First-principles data

r2SCAN molecular dynamics predicts that the recoil ejection of Br from the surface of (111) face of silicon with Br at a coverage of 7.8 nm⁻² substituting for H in an original termination of one H per outermost atom (kick along the outward normal to the Br atom, which has 1 Br-Si bond to the surface and is outermost, 1.15 nm² cell at 0 K, one trajectory after a recoil of 4.803 eV) has a potential energy change at 16.26 fs of 0.84 eV, a potential energy change at 35.26 fs of 1.82 eV, a potential energy change at 54.24 fs of 2.67 eV, a potential energy change at 82.06 fs of 3.56 eV and a potential energy change at 117.83 fs of 4.02 eV.
LAK + defect scattering theory predicts that a Hf dopant on an Al site in tetragonal CuAl2 [I4/mcm] (remark: not checked against measurements) has a direction-averaged residual resistivity per atomic percent in the dilute limit of 11.0 μΩ cm per at.%.
r2SCAN+rVV10 gives ZnMe2 adsorbed on bare α-Al2O3(0001) (coverage 0.73 per nm², intact) (remark: not checked against measurements; at best metastable, as a reacted form is lower in r2SCAN+rVV10) an adsorption energy (negative if bound) of -0.80 eV.
r2SCAN+rVV10 gives wurtzite GaN alloyed with Gd at 16.7% of the cation sites ((0001) film at +3% biaxial strain, one quasi-random Ga40Gd8N48 cell) (remark: not checked against measurements) a static dielectric constant perpendicular to c at fixed strain of 11.83 and a static dielectric tensor component ε33 at fixed strain of 13.67.
r2SCAN+rVV10 predicts that single Mo atom on free-standing ML h-BN with an N-rich 5-7 tilt grain boundary (N-N bonds, misorientation 21.8°) (remark: this method missed its lab check) has a binding energy at the most stable site, relative to the free atom (positive = bound) of 1.78 eV, an E_f at the lowest-energy site (μ_Mo = bulk Mo) of 4.22 eV and an energy change from an adatom on the pristine sheet to the most stable site of -1.53 eV.
ωB97X-D3(BJ) predicts that gaseous CClBrI⁺ (singlet, cation of: bromochloroiodomethyl radical) has a C–Cl interatomic distance of 1.643 Å, a C–Br interatomic distance of 1.804 Å, a C–I interatomic distance of 2.001 Å, a bromine–carbon–chlorine angle of 119 degrees, a bromine–carbon–iodine angle of 121 degrees and a chlorine–carbon–iodine angle of 120 degrees.
B2GP-PLYP-D3(BJ)//ωB97X-D3(BJ) gives gaseous SiHMe2 (name: hydridodimethylsilicon) an electron affinity E(optimized neutral) − E(optimized anion) of 0.83 eV.
r2SCAN+rVV10 predicts that a stack of MoS2, WS2 and WS2 (bottom to top) in AbA BcB CaC stacking (sites lettered from the bottom, anions in capitals, strained to a common lattice) (remark: not checked against measurements) has an interlayer distance between the facing atomic planes of layers 1 and 2 from the bottom of 3.119 Å and an interlayer distance between the facing atomic planes of layers 2 and 3 from the bottom of 3.131 Å.
HSE06 on r2SCAN+rVV10 geometries gives In-doped antipolar orthorhombic Pbca Hf0.5Zr0.5O2 with 12.5% In on the cation sites and 3.12% charge-compensating O vacancies on the O sites (stress-free, one quasi-random Hf14Zr14In4O62 cell) (remark: not checked against measurements) a shift of the highest occupied level from its position in the polar Pca2_1 phase, using anion alignment of -0.13 eV and a CBM relative to the polar Pca21 phase's CBM, anion-aligned of 0.32 eV.
r2SCAN with HSE06 band edges gives a vanadium dopant on an Y site in cubic Y2O3 (on the 24d site with 6 O neighbours at a mean 2.28 Å) (remark: less sure for a partly filled d or f shell; the host's gap may be too narrow; this method missed its lab check) a (2+/+) double donor level above the valence band of 2.27 eV, a (2+/+) double donor level below the conduction band of 3.39 eV, a (+/0) donor level above the valence band of 2.93 eV, a (+/0) donor level below the conduction band of 2.72 eV, a (0/-) acceptor level above the valence band of 4.39 eV and a (0/-) acceptor level below the conduction band of 1.27 eV.
LAK on r2SCAN geometries gives an In atom (bonded to 5 O and 1 H; to 5 O without the defect; 1.94 Å from the defect) at an O vacancy holding one H (charge +1; as H on metal; the missing O was bonded to 2 In and 1 Zn; nearest metals In at 2.0 Å, In at 2.1 Å, Zn at 2.2 Å, Zn at 3.1 Å and Ga at 3.2 Å) in low-density amorphous structure of InGaZnO4 at 5.24 grams per cubic centimetre (remark: such values missed their lab check, which had only other elements; a learned potential made the glass) a ¹¹⁵In NQCC (C_Q) of -148 MHz.
rev-vdW-DF2//PBE0-D3(BJ) predicts that the gas-phase reaction Al(Me-amd)I2 → Al(CH3)I2 + CH3NCNCH3 (Me-amd: N,N'-dimethylacetamidinate) (remark: not checked against measurements) has a reaction enthalpy at 298 K of 258.9 kJ/mol.
PBEsol predicts that Sn migration by the interstitial mechanism in 4H-SiC [P63mc] (path: the lowest for long-range travel within one plane, charge +2) (remark: a rival form or path lies close; not checked against measurements) has a ΔVm (> 0 if the migration barrier rises under compression) of 2.4 Å³, a strain derivative of the migration barrier for biaxial strain in the (001) plane (tensile positive) of -168 meV/%, a min. dE_m/dε over orientations (uniaxial stress ∥ [100], tensile ε > 0) of -128 meV/% and an upper limit over orientations of the slope of hopping barrier versus tensile strain, uniaxial loading along [100] of 59 meV/%.
ωB97M-V//ωB97X-D3(BJ) gives gaseous HSO2 (name: hydridodioxosulfur) an O 2p weight in the excess-electron MO of the relaxed anion of 55 %, a S 3p weight in the excess-electron MO of the relaxed anion of 19 %, a H 1s weight in the excess-electron MO of the relaxed anion of 12 %, a S 3s weight in the excess-electron MO of the relaxed anion of 8 %, a fraction of the relaxed anion's excess-electron orbital outside the occupied free-atom shells of 5 % and an RMS orbital radius of the additional electron in the relaxed negative ion of 1.6 Å.
RPBE ΔSCF on r2SCAN+rVV10 geometries gives a surface Ru atom (bonded to 9 Ru, and to O and C of the adsorbate; 1.2 Å below the adsorbate-free surface's top heavy atom; one of 2 alike) beside reacted Cr(CO)6 (split into C5CrO5 (on Ru) and CO (on Ru)) on Ru(0001)-(2×2) with 0.25 ML of O in hcp sites (coverage 0.99 per nm²) (remark: its lab check passed, but had no case like this; other products may be lower) an EB(Ru 3d5/2) (EF = 0, calibrated to one experimental line) of 279.84 eV and a ruthenium 3d5/2 core-electron binding energy shift (ΔCEBE) from the same level in the substrate of -0.16 eV.
r²SCAN predicts that a Ga atom (bonded to 4 O; to 5 O without the defect; 2.11 Å from the defect) at an O vacancy (charge +2; the missing O was bonded to 3 Ga; nearest metals Ga at 1.9 Å, Ga at 2.1 Å, Ga at 2.3 Å, Ga at 3.0 Å and Ga at 3.1 Å) in amorphous Ga2O3 (remark: not checked against measurements; a learned potential made the glass; includes a lasting rearrangement of the glass; without the cell's charged background, about 0.2 eV higher per unit of positive charge; with the core hole its sign may differ) has an initial-state ΔBE(Ga 1s) vs. the Ga mean in the defect-free film of 0.28 eV and an initial-state Ga 1s core-level binding energy shift relative to the same atom in the defect-free structure of 0.02 eV.
ωB97M-V//ωB97X-D3(BJ) gives the reactant complex of the gas-phase reaction Al(CH3CH(CH3)O)(CH3)2 + SiH3NHSiH3 → Al(N(SiH3)2)(CH3)2 + CH3CH(CH3)OH (singlet; second reactant: a molecular model of an imide bridge; surface modeled: silicon nitride) (remark: not checked against measurements) an enthalpy at 298 K with respect to the infinitely separated reactants of -71.8 kJ/mol.
r²SCAN gives Pca2₁ ZrO2 ((101) film at 0% biaxial strain, single domain, axis 1 the long one and 3 along the polarization as counted from fluorite) (remark: not checked against measurements) an elastic tensor component C11 of 357 GPa, an elastic tensor component C22 of 388 GPa, an elastic tensor component C33 of 381 GPa, an elastic tensor component C23 of 126 GPa, an elastic tensor component C13 of 103 GPa and an elastic tensor component C12 of 137 GPa.
LAK on r2SCAN geometries gives an O atom (bonded to 3 In and 1 Ga; 3.02 Å from the defect) at an O vacancy (charge 0; the missing O was bonded to 1 In, 1 Ga and 1 Zn; nearest metals Ga at 1.6 Å, Zn at 1.6 Å, In at 2.0 Å, In at 3.5 Å and Ga at 3.6 Å) in a-InGaZnO (In:Ga:Zn = 2:1:2) (remark: such values missed their lab check; a learned potential made the glass) an oxygen-17 quadrupolar coupling C_Q of 2.01 MHz.
HSE06 on r2SCAN geometries predicts that a Zn atom (bonded to 5 O at 2.00 to 2.24 Å) in a-InGaZnO (In:Ga:Zn = 1:1:4) (defect-free, quenched sample 1) (remark: such values missed their lab check; a learned potential made the glass) has a ⁶⁷Zn quadrupolar coupling constant C_Q of 13.8 MHz.
r²SCAN gives an O vacancy with added N near the interface of amorphous HfO2 on amorphous InGa3Zn2O8 (0.1 Å into the amorphous HfO2 from interface 2) (remark: one site in one model; the defect moves or rebonds away from this site; a lower structure may be missing; includes a wider rearrangement of the stack; its depth differs with its charge; not checked against measurements) a reaction energy of passivation with N2 as the atomic reservoir, EF at midgap of amorphous InGa3Zn2O8 (negative if exothermic) of 2.56 eV and a ΔE of the reaction defect + NH3 → passivated defect + 3/2 H2 at EF = midgap of amorphous InGa3Zn2O8 (ΔE < 0 exothermic) of 3.55 eV.
scalar-relativistic r2SCAN predicts that an isolated neutral Mg–Mn atom pair (lowest electronic state found) has a HOMO level at 0.15 Å separation of -6.63 eV, a HOMO level at 0.2 Å separation of -6.43 eV, a HOMO level at 0.25 Å separation of -6.63 eV, a HOMO level at 0.3 Å separation of -5.83 eV, a HOMO level at 0.35 Å separation of -4.35 eV and a HOMO level at 0.4 Å separation of -4.82 eV.
CCSD(T)//ωB97X-D3(BJ) predicts that the gas-phase dissociative ionization e⁻ + Cu(PH3) → Cu + PH3⁺ + 2 e⁻ (remark: not checked against measurements) has a thermodynamic threshold (T = 0 K) of 10.29 eV.
harmonic transition-state theory on rev-vdW-DF2 predicts that Al(CH3)F2(a) → AlF2(a) + CH3(a) on the rhodium (211) surface (remark: this method missed its lab check on barriers) has a log10 of the rate constant of the forward reaction in s⁻¹ at 200 °C of 12.5, a log10 of the rate constant of the forward reaction in s⁻¹ at 300 °C of 12.4, a log10 of the rate constant of the forward reaction in s⁻¹ at 400 °C of 12.4, a log10 of the reverse rate coefficient in s⁻¹ per surface site at 300 °C, for unit coverages of the reacting species of 7.3 and a log10 of the fraction of gas-phase collisions with the surface that lead to reaction at 300 °C of 0.0.